Calculated properties

PBEsol, with HSE06's band energies predicts that K2Ge2O3 in I213 (carriers: both) has an ambipolar carrier mobility of 53 cm²/Vs.

r2SCAN+rVV10 predicts that Bi2Hg4TaF12 in P1 has a volume per atom of 17.8 Å3/atom.

DFT (PBEsol) gives BSb3N in P321 (wavelength: 633, thickness: 10) a colour coordinate a* of 2, a b* color value (+ yellow, − blue) of 4, a CIELAB chroma of 4, a solar absorptance α_s (flat surface) of 18 %, a visible light transmittance of a film 10 nm thick of 26 % and a bandwidth of hyperbolic dispersion of 0.00 eV.

r2SCAN+U gives Cu5O2(AsO4)2 in P-1 a maximum atomic magnetic moment μ_max of 0.70 Bohr magnetons, a saturation magnetization of 0.00 T and a ferromagnetic stabilization energy relative to the lowest competing magnetic order of -12 meV per magnetic atom.

r2SCAN+rVV10 gives AgScTe2 in R-3m a modulus of rigidity of 20 GPa and a Young's modulus (Y) of 53 GPa.

r2SCAN+rVV10 gives Dy4ScS7 in C2/m a bulk elastic modulus of 89 GPa.

r2SCAN meta-GGA predicts that ScPtBe in Cmcm has a ρ(300 K) of 23.8 μΩ-cm.

r2SCAN+rVV10 gives the (001) surface of GeS2 in P42/nmc a VBM depth below vacuum of 5.94 eV.

r2SCAN+U gives K4Ti9O20 in C2 a formation energy per atom of -3.10 eV atom⁻¹.

HSE06 hybrid DFT gives Cs2TlCdGaTe4 in P212121 a net magnetic moment μ of 0.00 Bohr magnetons per atom.

r2SCAN+U gives the (10-10) surface of LiScMo3O8 in P63mc a surface formation energy of 1.64 J/m2.

r2SCAN meta-GGA gives LiGe in Cmcm a crystal density of 3.62 g/cm3, a cohesive energy (E_coh) of 2.99 eV atom⁻¹ and an electronic density of states at the Fermi level N(E_F) of 0.217 per eV per atom. In experiments on LiGe (I41/a), the density is 3.75 g/cm³.